At the DFT (LDA) level, a (100)-oriented Zn3SSe2 surface (#36) (film 5.9 angstroms in thickness) (remark: doubtful: it includes the strain energy of another functional's geometry) shows a surface energy of 0.5 J/m².